DFT results

Q: What does r²SCAN give for Hf₃Rh₂C₂ [I4/mmm, No. 139]?
A: The magnetic moment is 0.00 Bohr magnetons per atom.

Task: estimate the r²SCAN+rVV10 result for Bi₂O₂(SeO₃) [Cmc2₁, No. 36].
Answer: magnetic moment 0.00 Bohr magnetons per atom